Calculated properties

HSE06 ΔSCF predicts that an O atom (bonded to 4 In at 2.10 to 2.17 Å; 3.0 Å from the defect's centre; 2.4 Å into the amorphous In2O3 from the interface) at an O vacancy with added N (charge -1; at the interface) in a stack of amorphous HfO2 on amorphous In2O3 (remark: atoms' shifts narrowly missed their lab check; one small model of the interface) has an O 1s BE shift (reference: mean peak position inside the amorphous In2O3, defect absent) of -0.76 eV.

PBEsol gives scandium-doped HfO2 in the polar Pca2_1 phase, Sc on 12.5% of cation sites with compensating V_O on 3.12% of O sites (epitaxially strained to the (111) plane of the polar phase at 0% biaxial strain, in its own lowest-energy orientation, single Hf28Sc4O62 SQS) (remark: not checked against measurements) a ΔE relative to the polar Pca2_1 film of 0.0 meV per formula unit.

ωB97M-V with measured sublimation enthalpies predicts that the reaction Pt(CH3)3Cp(g) + 5 chd(g) → Pt(s) + 5 C6H6(g) + CpH(g) + 3 H2(g) + 3 CH4(g) (chd: 1,3-cyclohexadiene) (remark: this method missed its lab check) has a change in enthalpy on reaction, ΔH, at 298 K of -4.96 eV.

r²SCAN predicts that vacancy-mediated Bi diffusion in nickel monoaluminide (NiAl) in Pm-3m (from Bi_Ni plus V_Ni, ground-state pair has Bi moved to the Al sublattice, rich-limit chemical potentials from the elements or vanishing vacancy formation energy, competing compounds neglected) (remark: this method missed its lab check; may not be converged with the cell's size; an upper bound; diffusion in real samples may be far faster) has an Ea for diffusion, equilibrium cv, Ni-rich of 2.80 eV and an Ea for diffusion, equilibrium cv, Al-rich of 1.74 eV.

DD-PBE0 on HSE06 geometries predicts that the Si-Zr pair (Si_Hf–Zr_Hf) in monoclinic hafnium oxide (charge +1, spin 1/2, about C1 symmetry, nucleus: Zr with 7 O at 2.01 to 2.52 Å, part of the defect, 4.1 Å from the atom with the most spin) (remark: the isotropic part lacks core polarization) has a Zr-91 spin-dipolar hyperfine constant A_dip (A∥ = A_iso + 2A_dip) of -0.65 MHz.

r²SCAN predicts that a Mg-on-Ta substitution (Mg_Ta) in Ta4N3 in I4/mmm (rocksalt superstructure with ordered vacancies, minimum over the inequivalent sites) has a QTAIM atomic charge q(Mg) of 1.71 e, a local magnetic moment on Mg of 0 Bohr magnetons, a relaxation volume of -0.8 Å3 and a shortest Mg-N interatomic distance of 2.15 Å.

rev-vdW-DF2 predicts that O2* on p-cymene-precovered Ru(10-15) (0.6 cymene/nm²) (1.69 nm² cell, cymene: p-cymene) (remark: an adsorbed state may be short-lived; it may split as it lands; the search may have missed a lower arrangement of the layer) has a closest O(ads)–Ru(surf) contact of 1.93 Å and an O-O bond length of the adsorbed species of 1.45 Å.

r2SCAN+rVV10 gives the band of the antisymmetric C-H stretch of CH3 bonded to C (the higher in wavenumber of 2 such; 4 modes per cell) at the reacting site after the step Si-H* + Ir(acac)3 → Si-Ir(acac)2* + Hacac on H-terminated Si(100)-(2×1) (one H per dimer atom) (lateral cell size 1.2 nm²) (remark: the product may have lower forms) a min. harmonic freq. in the band of 3130 cm^-1 and a harmonic frequency ω of the band's highest-frequency mode of 3159 cm^-1.

LC-ωPBE-D3(BJ)/SMD//B3LYP-D4 predicts that the oxidation of the Ge–Si bond in GeH(SiH3)(OH)-SiH3 (a cluster model of SiGe) by aqueous H2O2 in the presence of F⁻ (3 extra waters included explicitly, relative to the preassociated etchant at 1 M, multistep oxidation path) (remark: this method missed its lab check) has a complexation free energy at 25 °C (reactant complex minus separated reactants) of 9.3 kJ/mol, a ΔG_TS1 referenced to the separate reactants (Si–O bond making and H transfer, T = 25 °C) of 77.1 kJ/mol, a G_rel of the first intermediate (uncleaved bond) at 25 °C, referenced to the free reactants of 70.3 kJ/mol, a free energy at 25 °C of the second activated complex (2 hydrogen transfers) relative to the sum of the individual reactant free energies of 83.2 kJ/mol, a relative free energy of the second intermediate (reference: separated reactants), bond not yet broken, 25 °C of 67.3 kJ/mol and a Gibbs energy of the third transition state relative to the separated reactants (Ge-O forms, Ge-Si breaks, O-O breaks and 2 H transfers, 25 °C) of 122.1 kJ/mol.

HSE06 on r2SCAN+rVV10 geometries predicts that wurtzite AlN alloyed with Zn and Si at 16.7% and 16.7% of the cation sites, respectively ((0001) film, in-plane biaxial strain +3%, a single quasi-random Al32Zn8Si8N48 configuration, best (lowest) unconstrained path found for reversing P in 48 f.u.) has a calculated energy band gap (at the transition state) of 3.48 eV.

ωB97X-D3(BJ) predicts that gaseous AsH(NEtMe)2⁺ (doublet, cation of: bis(ethylmethylamino)arsine) has a lowest Hirshfeld spin population on one ethylmethylamido ligand of 0.01 and a highest Hirshfeld spin population on one ethylmethylamido ligand of 0.87.

HSE06-D3//r2SCAN+rVV10 gives iPrOH adsorbed on bare hexagonal La2O3(0001) (intact molecule, surface coverage 0.83 nm^-2) an E_ads (negative for stable adsorption) of -0.99 eV.

HSE06 predicts that interstitial oxygen near the interface between amorphous SiO2 and the underlying amorphous InGaZnO4 (1.2 Å into the amorphous InGaZnO4 from interface 1, bonded to 1 In + 1 O at charge +2, bonded to 2 Ga + 1 In at charge -2) (remark: one site in one model) has a net spin moment, q = +1 of 1 Bohr magnetons, a shortest bond length of the O atom, to O, charge state +1 of 1.292 Å, an IAO-based partial atomic charge on O at total charge +1 of -0.22 e and a maximum Hirshfeld spin moment on a single atom (O), charge state +1 of 0.55 Bohr magnetons.

r2SCAN+rVV10//rev-vdW-DF2 predicts that HCOOH* → COOH* + H* on Rh(211) at a MeCp precoverage of 1.7 nm⁻² (simulation cell of 1.78 nm² in the surface plane) (remark: the same calculation in rev-vdW-DF2 missed its lab check on clean surfaces' barriers; the layer has a lower arrangement that the search missed; any barrier to entering the layer is left out; no saddle, as the path falls straight to the products; the slab's lower magnetic state isn't used; the top lies below the separated reactants or products) has an E_max of the proposed path vs. gas-phase reactant of -1.22 eV.

HSE06 gives an Au-on-Ga substitution (Au_Ga) in gallium nitride (GaN) (charge 0, spin 1, about Cs symmetry, nucleus: Ga with 4 N at 1.94 to 1.95 Å, 3.23 Å from the atom with the most spin) (remark: the ground state is unsure; the isotropic part lacks core polarization) an isotropic hf interaction constant a of ⁶⁹Ga of -24.9 MHz and a Ga-69 dipolar hyperfine constant A_dip (A∥ = A_iso + 2A_dip) of 1.07 MHz.

optB88-vdW//rev-vdW-DF2 predicts that Ti(CH2)Cl3 on a C54 TiSi2(131) surface terminated by both Si and Ti atoms (indexed with a < b < c) (remark: the same calculation in rev-vdW-DF2 missed its lab check; some starts fell apart, so it may be short-lived) has an energy of formation from Ti(s), CH4(g), HCl(g) and H2(g) of -6.30 eV.

r2SCAN+rVV10//rev-vdW-DF2 predicts that the reaction HCHO* → CH2* + O* on Mo(110) precovered with 3.6 PF3 per nm² (1.12 nm² cell) (remark: the same calculation in rev-vdW-DF2 missed its lab check on clean surfaces' barriers) has an intrinsic activation energy of the surface step, from the adsorbed reactant of 0.55 eV, a reverse activation barrier from the separately adsorbed products of 2.10 eV and a ΔΔE_TS (covered − clean, each vs. gas phase) of 0.04 eV.

HSE06-D3(BJ)//r2SCAN+rVV10 gives the ligand transfer F* + SiCl4 → Cl* + SiFCl3, which hands Cl to the added Zn atom (originally bonded to 5 F) on ZnF2(110) with one added ZnF2 unit (1.65 nm² cell) (remark: not checked against measurements; the product has a lower form) a net reaction energy including product desorption, relative to the separated reactants of -0.69 eV and a reaction energy of the product desorption step of 0.77 eV.

DD-RSH-CAM gives a Ge-on-Sb substitution (Ge_Sb) in ordered AlSb0.5As0.5 in P-4m2 (ordered alloy) (remark: not converged with the cell's size; this method missed its lab check on levels) a ZPL (e⁻ capture at q = 0) of 1.13 eV, a relaxation energy for electron capture in charge state 0 of 0.25 eV, a mean energy of the phonons coupled to electron capture by a center of charge 0 of 37 meV, a lower limit on the Huang–Rhys factor for electron capture by a center of charge 0 of 6.8, a classical ΔEb for nonradiative electron capture at charge 0 of 0.76 eV and a peak photon energy emitted if electron capture by the 0 charge state is radiative of 0.88 eV.

TASK on r2SCAN+rVV10 geometries predicts that a polar Pca2_1 HfO2(111) slab between the (0001) faces of two ruthenium electrodes shorted together (hcp ruthenium constrained to the film's in-plane cell, film 8 cationic layers thick, one domain, sharp interfaces, polarization defined against the cubic fluorite parent) (remark: the same calculation in HSE06 missed its lab check) has an electron barrier Φe at the interface with negative bound polarization charge of 2.59 eV, a φBn at the interface where P points from the film into the electrode of 2.86 eV, a Schottky barrier for holes ΦBp (P away from the contact) of 3.23 eV and a hole barrier height for polarization directed toward the interface of 2.96 eV.

HSE06 on r2SCAN geometries gives an O atom (bonded to 1 In and 2 Ga; 3.07 Å from the defect) at interstitial H (charge +1; as a hydroxyl; nearest metals Ga at 2.3 Å, In at 2.6 Å, In at 2.8 Å, Ga at 3.1 Å and In at 3.2 Å) in a-In–Ga–Zn–O with cation ratio In:Ga:Zn = 2:1:1 (remark: such values missed their lab check; a learned potential made the glass; includes a lasting rearrangement of the glass) a ¹⁷O quadrupolar coupling constant C_Q of 6.02 MHz.

RPBE gives O diffusion along the coincidence interface of Cu(111) with Al-terminated α-Al2O3(0001) (matched at 13:4 surface cells, rotated by 13.9°, Al2O3 strained by -4.2% and -4.2%) (remark: the same calculation in r2SCAN missed its lab check; an idealized interface; the cell's two interfaces act on each other across the thin layer) an energy penalty for substitutional occupancy by O relative to its most stable state there of 0.61 eV and a relative energy of interstitial O, referenced to the most stable O state there of 0.00 eV.

r²SCAN predicts that an O atom (bonded to 3 In; 3.25 Å from the defect) at an O vacancy (charge 0; the missing O was bonded to 2 In and 2 Ga; nearest metals In at 1.9 Å, Ga at 1.9 Å, Ga at 2.4 Å, In at 2.4 Å and In at 3.6 Å) in a-In–Ga–Zn–O with cation ratio In:Ga:Zn = 2:3:1 (remark: such values missed their lab check; a learned potential made the glass) has a ¹⁷O quadrupolar coupling constant C_Q of 5.48 MHz and a quadrupole asymmetry parameter η of 0.42.

PBE0-D3(BJ)//ωB97X-D3(BJ) predicts that the product complex of the gas-phase abstraction Rh(Me-amd)(CO)2 + O → Rh(CH3NC(CH3)NCH2)(CO)2 + OH (triplet; Me-amd: N,N'-dimethylacetamidinate) (remark: not checked against measurements) has a H − H(separated reactants) at 298 K of -172.3 kJ/mol.